Relaxed structures from a DFT study of Cr on Si's site at the perfect 60° dislocation in Si (Fd-3m)

They can include metastable forms and reference structures, such as a clean host or a free molecule. Learned potentials proposed many of the starting structures, and made any amorphous part.

The defect in the dipole's cell (CrSi575, net moment 3 μB), relaxed in r2SCAN:
576
Lattice="18.2425 -18.9558 -1.0481 21.6862 18.9558 0.6063 0 0 15.3992" pbc="T T T"
Si 23.84 -0.398 -0.207
Si 25.988 0.44 -0.236
Si 17.626 -2.757 -0.066
Si 19.837 -16.198 0.026
Si 22.118 -15.401 0.032
Si 20.05 -6.719 0.05
Si 22.261 -5.922 0.044
Si 15.476 -3.594 0.006
Si 22.106 -3.556 -0.043
Si 24.315 -2.738 -0.031
Si 15.493 -15.426 0.082
Si 15.646 -13.076 0.15
Si 22.282 -13.032 0.078
Si 24.554 -12.267 0.113
Si 17.85 -12.247 0.098
Si 17.895 -9.887 0.113
Si 24.599 -9.872 0.107
Si 20.105 -9.083 0.084
Si 26.846 -6.641 0.111
Si 15.643 -5.946 0.089
Si 29.101 -3.291 0.114
Si 11.298 -3.178 0.146
Si 13.543 -9.145 0.185
Si 26.854 -9.068 0.161
Si 13.501 -6.829 0.152
Si 29.099 -5.746 0.169
Si 31.547 -2.607 0.321
Si 10.892 -0.929 0.333
Si 11.343 -9.873 0.357
Si 32.258 -0.299 0.44
Si 9.129 -6.144 0.487
Si 38.827 -0.421 0.54
Si 34.534 0.405 0.543
Si 6.916 -6.792 0.61
Si 9.144 -3.859 0.594
Si 34.961 2.743 0.746
Si 4.994 -2.754 0.765
Si 30.811 3.855 0.93
Si 33.029 6.781 0.899
Si 5.436 -0.416 0.977
Si 7.71 0.31 1.043
Si 1.167 0.413 0.993
Si 30.815 6.135 1.025
Si 29.08 0.891 1.114
Si 8.403 2.62 1.136
Si 28.603 9.857 1.147
Si 28.657 3.141 1.313
Si 10.845 3.294 1.34
Si 10.845 5.748 1.292
Si 26.442 6.817 1.321
Si 13.088 9.07 1.303
Si 26.4 9.134 1.303
Si 15.38 12.285 1.343
Si 24.303 13.069 1.349
Si 17.677 5.919 1.423
Si 24.298 5.935 1.387
Si 13.097 6.642 1.353
Si 19.89 6.716 1.423
Si 19.836 9.081 1.395
Si 15.341 9.883 1.359
Si 22.049 9.881 1.373
Si 22.095 12.242 1.395
Si 17.658 13.04 1.405
Si 17.816 15.412 1.447
Si 24.458 15.42 1.424
Si 15.623 2.73 1.488
Si 22.309 2.751 1.527
Si 17.832 3.552 1.505
Si 24.461 3.581 1.459
Si 20.112 16.196 1.478
Si 13.974 -0.454 1.671
Si 20.536 -0.41 1.708
Si 27.198 -0.292 1.717
Si 16.112 0.392 1.654
Si 22.713 0.406 1.703
Si 18.753 -3.566 1.875
Si 25.543 -3.495 1.926
Si 14.375 -2.804 1.924
Si 20.938 -2.759 1.858
Si 16.527 -16.235 1.987
Si 18.763 -15.399 1.959
Si 18.935 -13.038 2.013
Si 21.173 -12.237 2.003
Si 21.223 -9.869 2.009
Si 16.798 -9.096 2.043
Si 23.46 -9.078 2.021
Si 16.738 -6.743 2.015
Si 23.421 -6.698 1.98
Si 18.922 -5.927 1.966
Si 25.655 -5.88 2.012
Si 27.785 -2.607 1.973
Si 14.58 -12.261 2.08
Si 14.614 -9.924 2.106
Si 27.977 -9.917 2.105
Si 30.23 -6.613 2.119
Si 12.435 -6.188 2.129
Si 12.362 -3.906 2.051
Si 32.519 -5.871 2.228
Si 10.237 -9.161 2.319
Si 32.636 -3.485 2.254
Si 34.985 -2.753 2.346
Si 31.187 0.712 2.256
Si 10.23 -6.862 2.377
Si 35.513 -0.425 2.465
Si 37.781 0.382 2.474
Si 5.871 -5.979 2.564
Si 8.126 -2.953 2.554
Si 5.942 -3.649 2.66
Si 33.96 3.616 2.685
Si 10.847 -0.896 2.779
Si 31.757 2.931 2.794
Si 34.06 5.945 2.792
Si 2.199 -0.399 2.919
Si 4.485 0.402 2.949
Si 8.569 -0.67 2.964
Si 4.96 2.741 3.005
Si 29.721 6.828 2.995
Si 7.305 3.466 3.065
Si 7.425 5.858 3.095
Si 29.699 9.128 3.052
Si 27.549 6.052 3.227
Si 9.712 6.603 3.194
Si 11.965 9.909 3.211
Si 25.312 9.936 3.222
Si 12.152 2.628 3.32
Si 27.642 3.729 3.324
Si 14.288 5.883 3.298
Si 16.522 6.701 3.334
Si 23.195 6.729 3.312
Si 16.48 9.083 3.294
Si 23.138 9.084 3.293
Si 18.72 9.87 3.319
Si 18.767 12.241 3.329
Si 25.345 12.261 3.262
Si 21.011 13.033 3.331
Si 25.556 2.795 3.4
Si 14.399 3.499 3.378
Si 21.178 3.562 3.435
Si 21.008 5.922 3.355
Si 21.185 15.395 3.394
Si 23.432 16.22 3.378
Si 12.691 0.309 3.501
Si 18.993 2.753 3.451
Si 17.217 -0.421 3.62
Si 23.906 -0.392 3.649
Si 19.38 0.403 3.605
Si 26.07 0.479 3.628
Si 22.104 -3.554 3.804
Si 17.632 -2.764 3.79
Si 24.319 -2.74 3.819
Si 19.823 -16.198 3.875
Si 15.465 -15.434 3.917
Si 22.106 -15.397 3.88
Si 22.275 -13.03 3.926
Si 17.842 -12.253 3.945
Si 20.102 -9.086 3.932
Si 20.049 -6.72 3.895
Si 15.64 -5.956 3.944
Si 22.262 -5.922 3.891
Si 15.485 -3.601 3.85
Si 11.22 -2.997 3.861
Si 15.633 -13.08 3.986
Si 24.548 -12.266 3.96
Si 17.89 -9.892 3.961
Si 24.595 -9.873 3.954
Si 26.85 -9.073 4.009
Si 26.838 -6.649 3.96
Si 29.089 -5.761 4.016
Si 29.077 -3.313 3.955
Si 13.546 -9.184 4.063
Si 13.513 -6.874 4.056
Si 11.341 -9.908 4.21
Si 31.504 -2.646 4.165
Si 32.064 -0.313 4.183
Si 9.138 -6.098 4.328
Si 34.404 0.405 4.347
Si 9.136 -3.8 4.421
Si 38.799 -0.427 4.393
Si 6.929 -6.777 4.463
Si 5.017 -2.753 4.63
Si 34.923 2.731 4.578
Si 1.131 0.416 4.834
Si 30.813 3.781 4.802
Si 33.02 6.741 4.753
Si 5.541 -0.427 4.87
Si 30.809 6.074 4.882
Si 7.883 0.289 4.982
Si 8.438 2.626 4.997
Si 28.613 9.865 5.011
Si 10.851 5.751 5.147
Si 26.428 6.861 5.12
Si 26.396 9.169 5.126
Si 10.861 3.301 5.199
Si 24.3 5.943 5.234
Si 13.101 6.641 5.204
Si 13.09 9.066 5.156
Si 19.834 9.081 5.248
Si 15.346 9.864 5.214
Si 22.049 9.881 5.226
Si 15.391 12.255 5.208
Si 24.308 13.062 5.214
Si 15.613 2.729 5.336
Si 28.701 3.02 5.278
Si 24.455 3.588 5.317
Si 17.674 5.916 5.276
Si 19.888 6.714 5.278
Si 22.095 12.243 5.25
Si 17.663 13.023 5.261
Si 17.828 15.39 5.316
Si 24.472 15.417 5.29
Si 20.112 16.188 5.33
Si 22.303 2.757 5.372
Si 17.829 3.546 5.356
Si 13.843 -0.501 5.495
Si 20.537 -0.413 5.539
Si 16.011 0.379 5.492
Si 22.697 0.41 5.52
Si 27.195 -0.34 5.609
Si 18.755 -3.572 5.728
Si 20.938 -2.761 5.707
Si 16.498 -16.235 5.833
Si 18.744 -15.405 5.807
Si 23.413 -6.707 5.83
Si 18.927 -5.932 5.817
Si 12.29 -3.742 5.814
Si 25.53 -3.511 5.779
Si 14.376 -2.81 5.762
Si 27.776 -2.646 5.829
Si 18.924 -13.044 5.863
Si 14.59 -12.285 5.936
Si 21.165 -12.244 5.854
Si 21.216 -9.874 5.859
Si 16.799 -9.1 5.894
Si 23.455 -9.087 5.871
Si 16.744 -6.744 5.865
Si 12.386 -6.068 5.945
Si 25.647 -5.893 5.865
Si 14.627 -9.958 5.966
Si 27.976 -9.915 5.954
Si 30.225 -6.613 5.971
Si 32.516 -5.877 6.073
Si 32.63 -3.492 6.101
Si 10.242 -9.154 6.158
Si 10.221 -6.851 6.215
Si 34.971 -2.754 6.193
Si 31.339 0.631 6.177
Si 29.044 0.891 6.24
Si 35.428 -0.414 6.292
Si 37.728 0.384 6.31
Si 5.885 -5.966 6.417
Si 8.187 -2.952 6.428
Si 5.985 -3.635 6.522
Si 33.985 3.605 6.548
Si 34.07 5.933 6.647
Si 2.168 -0.394 6.745
Si 31.802 2.893 6.669
Si 4.439 0.414 6.756
Si 4.957 2.746 6.844
Si 8.771 -0.727 6.922
Si 7.303 3.48 6.903
Si 7.422 5.867 6.939
Si 29.736 6.783 6.864
Si 29.717 9.097 6.906
Si 27.502 6.183 7.049
Si 9.711 6.607 7.043
Si 27.573 3.908 7.108
Si 23.143 9.085 7.145
Si 11.963 9.909 7.061
Si 25.33 9.906 7.088
Si 25.363 12.244 7.12
Si 12.155 2.596 7.179
Si 25.566 2.787 7.241
Si 14.395 3.488 7.232
Si 14.284 5.874 7.152
Si 21.016 5.919 7.207
Si 16.518 6.694 7.189
Si 23.204 6.73 7.165
Si 16.478 9.075 7.153
Si 18.716 9.868 7.174
Si 18.763 12.238 7.191
Si 21.005 13.032 7.184
Si 21.174 15.394 7.25
Si 23.415 16.224 7.223
Si 18.997 2.751 7.302
Si 21.184 3.557 7.29
Si 17.219 -0.417 7.44
Si 12.753 0.281 7.424
Si 19.396 0.402 7.442
Si 25.919 0.425 7.448
Si 23.786 -0.409 7.485
Si 17.624 -2.761 7.634
Si 19.825 -16.2 7.719
Si 22.111 -15.404 7.727
Si 20.045 -6.725 7.748
Si 22.255 -5.928 7.742
Si 15.474 -3.599 7.705
Si 22.097 -3.563 7.654
Si 24.303 -2.742 7.668
Si 15.465 -15.441 7.785
Si 15.632 -13.09 7.849
Si 22.277 -13.035 7.775
Si 17.838 -12.256 7.798
Si 24.55 -12.271 7.812
Si 17.888 -9.895 7.813
Si 24.595 -9.876 7.806
Si 20.099 -9.089 7.784
Si 26.838 -6.651 7.811
Si 15.639 -5.953 7.788
Si 29.081 -3.31 7.814
Si 11.299 -3.179 7.846
Si 13.537 -9.162 7.884
Si 26.849 -9.075 7.861
Si 13.497 -6.842 7.851
Si 29.089 -5.761 7.871
Si 31.522 -2.67 8.022
Si 10.894 -0.93 8.033
Si 11.338 -9.899 8.054
Si 32.159 -0.361 8.106
Si 9.129 -6.145 8.188
Si 38.778 -0.415 8.237
Si 6.917 -6.797 8.311
Si 9.145 -3.86 8.295
Si 34.444 0.391 8.264
Si 4.993 -2.75 8.463
Si 34.925 2.722 8.452
Si 28.885 0.945 8.62
Si 33.026 6.749 8.597
Si 5.438 -0.414 8.676
Si 7.712 0.31 8.742
Si 1.136 0.414 8.686
Si 30.86 3.676 8.72
Si 30.845 6.003 8.75
Si 8.404 2.62 8.835
Si 28.605 9.851 8.85
Si 28.635 3.182 9.014
Si 10.845 3.293 9.04
Si 10.844 5.746 8.992
Si 26.447 6.809 9.037
Si 13.087 9.066 9.007
Si 26.402 9.128 9.01
Si 17.677 5.918 9.126
Si 24.301 5.933 9.09
Si 13.096 6.64 9.053
Si 19.89 6.714 9.125
Si 19.835 9.079 9.098
Si 15.342 9.873 9.067
Si 22.048 9.88 9.075
Si 22.094 12.241 9.097
Si 15.381 12.27 9.068
Si 17.654 13.04 9.117
Si 24.302 13.066 9.052
Si 24.458 15.418 9.125
Si 15.624 2.729 9.189
Si 22.314 2.749 9.23
Si 17.833 3.551 9.206
Si 24.469 3.579 9.164
Si 17.806 15.414 9.184
Si 20.101 16.197 9.185
Si 13.976 -0.456 9.372
Si 20.537 -0.411 9.416
Si 27.127 -0.316 9.391
Si 16.114 0.391 9.357
Si 22.715 0.405 9.418
Si 18.753 -3.568 9.575
Si 25.536 -3.499 9.622
Si 14.375 -2.807 9.624
Si 20.938 -2.76 9.559
Si 16.522 -16.235 9.687
Si 18.758 -15.401 9.653
Si 18.933 -13.038 9.711
Si 21.171 -12.239 9.701
Si 21.221 -9.87 9.707
Si 16.792 -9.104 9.742
Si 23.458 -9.081 9.72
Si 16.735 -6.748 9.714
Si 23.417 -6.701 9.678
Si 18.92 -5.93 9.666
Si 25.65 -5.885 9.712
Si 27.774 -2.616 9.677
Si 14.567 -12.281 9.783
Si 14.607 -9.94 9.805
Si 27.975 -9.919 9.805
Si 30.223 -6.613 9.826
Si 12.435 -6.193 9.827
Si 12.363 -3.91 9.75
Si 30.81 0.515 9.81
Si 32.508 -5.852 9.936
Si 10.239 -9.171 10.014
Si 32.588 -3.459 10.006
Si 10.23 -6.87 10.073
Si 34.946 -2.726 10.067
Si 35.437 -0.387 10.221
Si 37.734 0.385 10.176
Si 5.868 -5.971 10.257
Si 8.127 -2.952 10.253
Si 5.942 -3.644 10.356
Si 33.931 3.567 10.407
Si 10.848 -0.898 10.478
Si 34.044 5.907 10.492
Si 2.19 -0.396 10.606
Si 4.479 0.404 10.642
Si 31.788 2.652 10.626
Si 8.57 -0.67 10.663
Si 4.957 2.741 10.7
Si 29.738 6.794 10.684
Si 29.707 9.101 10.742
Si 7.303 3.465 10.762
Si 7.423 5.857 10.793
Si 27.565 6.025 10.939
Si 9.711 6.602 10.893
Si 11.962 9.91 10.911
Si 25.313 9.931 10.927
Si 12.152 2.627 11.019
Si 14.287 5.883 10.999
Si 16.521 6.701 11.038
Si 23.196 6.726 11.014
Si 16.479 9.083 11.003
Si 23.138 9.082 10.993
Si 18.718 9.87 11.021
Si 18.766 12.241 11.035
Si 25.346 12.258 10.963
Si 21.009 13.035 11.031
Si 25.567 2.791 11.107
Si 14.398 3.499 11.078
Si 21.181 3.559 11.136
Si 27.665 3.697 11.067
Si 21.009 5.919 11.056
Si 21.184 15.397 11.095
Si 23.43 16.222 11.076
Si 12.691 0.308 11.201
Si 18.995 2.751 11.153
Si 17.221 -0.421 11.324
Si 19.385 0.403 11.313
Si 23.936 -0.388 11.364
Si 26.109 0.485 11.355
Si 22.111 -3.549 11.505
Si 17.634 -2.765 11.49
Si 24.326 -2.737 11.522
Si 19.825 -16.196 11.569
Si 15.524 -15.376 11.625
Si 22.107 -15.397 11.577
Si 22.275 -13.031 11.625
Si 17.864 -12.229 11.645
Si 20.111 -9.075 11.631
Si 20.055 -6.712 11.595
Si 15.64 -5.957 11.643
Si 22.267 -5.916 11.591
Si 15.486 -3.601 11.55
Si 29.076 -3.326 11.65
Si 11.221 -2.999 11.558
Si 15.662 -13.04 11.691
Si 24.547 -12.268 11.659
Si 17.901 -9.875 11.661
Si 24.592 -9.877 11.654
Si 26.844 -9.078 11.709
Si 26.832 -6.658 11.659
Si 29.07 -5.762 11.715
Cr 32.119 -0.063 11.658
Si 13.545 -9.187 11.762
Si 13.513 -6.876 11.754
Si 31.404 -2.473 11.829
Si 11.34 -9.914 11.907
Si 9.138 -6.1 12.024
Si 9.137 -3.801 12.118
Si 38.801 -0.422 12.078
Si 6.927 -6.77 12.15
Si 34.438 0.551 12.165
Si 5.017 -2.751 12.327
Si 35.011 2.814 12.302
Si 1.132 0.419 12.523
Si 30.834 3.743 12.511
Si 33.021 6.733 12.45
Si 5.538 -0.425 12.564
Si 30.815 6.045 12.574
Si 7.882 0.29 12.679
Si 8.437 2.627 12.696
Si 28.609 9.875 12.687
Si 10.85 5.753 12.847
Si 26.438 6.845 12.824
Si 26.4 9.158 12.826
Si 10.86 3.302 12.898
Si 24.304 5.939 12.933
Si 13.1 6.644 12.904
Si 13.088 9.071 12.857
Si 19.835 9.079 12.947
Si 15.341 9.879 12.917
Si 22.049 9.881 12.924
Si 22.096 12.243 12.947
Si 15.381 12.275 12.914
Si 24.308 13.065 12.911
Si 15.612 2.729 13.036
Si 28.743 2.945 13.019
Si 24.458 3.584 13.019
Si 17.673 5.915 12.976
Si 19.887 6.712 12.977
Si 17.657 13.035 12.96
Si 17.819 15.404 13.015
Si 24.473 15.42 12.986
Si 20.107 16.193 13.027
Si 22.307 2.754 13.074
Si 17.828 3.546 13.056
Si 13.842 -0.5 13.195
Si 20.555 -0.41 13.245
Si 16.009 0.38 13.191
Si 22.721 0.41 13.231
Si 27.302 -0.311 13.344
Si 18.761 -3.566 13.428
Si 20.945 -2.758 13.409
Si 16.53 -16.225 13.534
Si 18.766 -15.399 13.511
Si 23.418 -6.701 13.531
Si 18.933 -5.925 13.517
Si 12.29 -3.74 13.513
Si 25.543 -3.503 13.481
Si 14.377 -2.809 13.461
Si 27.789 -2.641 13.526
Si 18.936 -13.037 13.563
Si 14.605 -12.263 13.639
Si 21.174 -12.238 13.554
Si 21.222 -9.869 13.559
Si 16.807 -9.088 13.594
Si 23.459 -9.082 13.571
Si 16.749 -6.735 13.565
Si 12.387 -6.065 13.642
Si 25.651 -5.887 13.564
Si 14.635 -9.94 13.667
Si 27.978 -9.91 13.654
Si 30.229 -6.595 13.664
Si 32.592 -3.395 13.739
Si 32.508 -5.809 13.763
Si 10.243 -9.15 13.853
Si 10.222 -6.847 13.912
Si 34.962 -2.713 13.877
Si 31.532 0.662 13.867
Si 35.524 -0.388 13.986
Si 37.792 0.39 14.022
Si 5.886 -5.966 14.111
Si 8.187 -2.952 14.126
Si 29.205 0.84 14.058
Si 5.985 -3.635 14.219
Si 34.015 3.653 14.257
Si 2.171 -0.392 14.436
Si 31.836 2.934 14.4
Si 34.083 5.969 14.357
Si 4.441 0.414 14.453
Si 4.957 2.746 14.543
Si 29.721 6.83 14.521
Si 8.768 -0.727 14.62
Si 7.303 3.481 14.603
Si 7.423 5.869 14.639
Si 29.706 9.131 14.583
Si 9.712 6.611 14.742
Si 27.592 3.87 14.811
Si 27.514 6.155 14.751
Si 16.477 9.078 14.848
Si 23.144 9.085 14.841
Si 11.965 9.922 14.76
Si 25.329 9.909 14.781
Si 25.363 12.247 14.815
Si 12.153 2.597 14.878
Si 25.57 2.788 14.943
Si 14.394 3.489 14.931
Si 14.284 5.875 14.851
Si 21.016 5.919 14.905
Si 16.517 6.696 14.887
Si 23.203 6.731 14.861
Si 18.716 9.868 14.87
Si 18.764 12.238 14.881
Si 21.006 13.032 14.88
Si 21.178 15.394 14.941
Si 23.417 16.227 14.918
Si 18.996 2.752 15
Si 21.182 3.558 14.987
Si 17.219 -0.415 15.137
Si 12.751 0.282 15.123
Si 19.395 0.403 15.138
